DFT results

the gas-phase dissociation SnCl3(acac)⁻ → SnCl2(acac)⁻ + Cl, acac: acetylacetonato by ωB97M-V//ωB97X-D3(BJ) (remark: not checked against measurements) -> dissociation energy D_0 2.08 eV